Computed values

Q: What does DFT (r2SCAN) give for an In atom (neighbours O at 2.19, 2.20, 2.22, 2.24 and 2.32 Å; nearest metal Zn at 3.05 Å; 1.97 Å from the defect) with the most spin in its sphere at an O vacancy (charge +1; the missing O was bonded to 2 In and 1 Ga; nearest metals In at 2.0 Å, Ga at 2.0 Å, In at 2.1 Å, Ga at 3.3 Å and Zn at 3.5 Å) in a-InGaZnO$_4$ (cooling rate 3 K/ps) (remark: a learned potential made the glass; it may ionize in a larger cell; this form is never the stable one in HSE06)?
A: The s-like net spin within the atom's PAW radius is 0.109 electrons, the p-orbital spin population in the atom's PAW sphere is 0.058 electrons and the local d spin magnetization in the PAW sphere is 0.005 electrons.